Computed values

Task: estimate the HSE06 result for the (11-20) surface of PtPd (P-6m2) (6.8 Å film).
Answer: work function 4.86 eV